Calculated properties

ωB97X-D3(BJ) run on gaseous Mo(OH)4⁻, quartet, anion of: tetrahydroxomolybdenum (remark: a ground state's spin is unsure) finished: zero-point energy = 1.423 eV
ωB97X-D3(BJ) run on gaseous InMeF(dmp)⁺, doublet, cation of: (3-dimethylaminopropyl)fluoro(methyl)indium finished: zero-point energy = 5.608 eV
ωB97X-D3(BJ) run on gaseous TaCl3(NEtMe)⁺, singlet, cation of: trichloro(ethylmethylamido)tantalum finished: zero-point energy = 3.151 eV
ωB97X-D3(BJ) run on gaseous P4⁺, doublet, cation of: tetraphosphorus finished: zero-point energy = 0.170 eV
ωB97X-D3(BJ) run on gaseous CuCp(OH2)⁻, doublet, in loosely held pieces, anion of: aqua(cyclopentadienyl)copper finished: zero-point energy = 2.843 eV
ωB97X-D3(BJ) run on gaseous Si(OEt)2⁻, doublet, anion of: diethoxosilicon (remark: more diffuse functions might bind the anion more; the ion is at best metastable) finished: zero-point energy = 3.820 eV
ωB97X-D3(BJ) run on gaseous AlPhCl2⁺, doublet, cation of: dichloro(phenyl)aluminium finished: zero-point energy = 2.491 eV
ωB97X-D3(BJ) run on gaseous ZnCl2(NMe3), name: dichloro(trimethylamine)zinc finished: zero-point energy = 3.442 eV